Simulation summary

r²SCAN predicts that Pd$_{15}$AlSn$_{4}$ in P4/mmm, no. 123 has a nearest-neighbour bond length d(Pd–Al) of 2.72 angstrom, a Pd–Pd nearest-neighbor distance of 2.72 angstrom and a nearest-neighbour bond length d(Pd–Sn) of 2.82 angstrom.

r2SCAN+rVV10 predicts that LaZnInSe$_{3}$ in Cmcm, no. 63 has a normalized first moment of the occupied In 5s projected density of states about the VBM of -2.90 eV, a 5p orbital population per In atom (occupied states) of 1.0, a 4p orbital population per Se atom (occupied states) of 4.7 and a normalized first moment of the occupied Se 4p projected density of states about the VBM of -2.42 eV.

r²SCAN predicts that BaTi(PO4)2 in C2/m has a r2SCAN-calculated gap in the absence of spin-orbit effects of 3.14 eV. In experiments on BaTi(PO4)2 (phase not stated), the band gap is 3.8 eV (298 K).

r2SCAN+rVV10 shifted to the HSE06 gap predicts that C6H10N18O2 in P-1 has a lowest photon energy with direct absorption coefficient α$_{dir}$ ≥ 1 μm⁻¹ of 4.04 eV, a calculated energy difference ΔE (absorption onset minus band gap) of 0.05 eV, a lowest photon energy with direct absorption coefficient α$_{dir}$ ≥ 10 μm⁻¹ of 4.38 eV, a direct optical absorption coefficient α at λ = 589 nm of 0.00 per μm and a photovoltaic efficiency limit of a 0.5 μm film from direct optical transitions of 0.0 %.

r2SCAN+rVV10 shifted to the HSE06 gap gives Tl2HgTcCl8 in P-1 a refractive index at 589 nm in a direction 43° from the a axis of 2.07, a principal index of refraction at λ = 589 nm with vibration direction 24° from c of 2.10 and a refractive index at 589 nm in a direction 33° from the b axis of 2.20.

r²SCAN gives Cu$_{3}$Sn$_{4}$ in R$\bar{3}$m, no. 166 a Fermi-level DOS including spin-orbit effects of 0.33 per eV per atom.

r²SCAN predicts that B2 LaAg has a free-carrier plasma frequency of 5.06 eV, an rms electron group velocity at E$_{F}$ of 6.17 ×10⁵ m/s and an interconnect figure of merit ρλ of 12.1 ×10⁻¹⁶ Ω m².

r²SCAN gives TaNb2Au2 in I4/mmm an interband imaginary permittivity ε″ at 0.5 eV of 43, an interband imaginary permittivity ε″ at 0.75 eV of 40, an interband imaginary permittivity ε″ at 1 eV of 32, an interband imaginary permittivity ε″ at 1.25 eV of 35, an interband imaginary permittivity ε″ at 1.5 eV of 27 and an interband imaginary permittivity ε″ at 2 eV of 25.